Simulation summary

We ran DFT-PBE on HfWTi2C4 [C2/m] (+3.6% shear strain between [100] and [010]) and found that its N(E) within ~0.2 eV of E_F is 0.306 states/eV per atom, its energy difference ΔE with respect to the unstrained lattice is 9.641 meV atom⁻¹ and its shear stress σ_s is 7.967 GPa.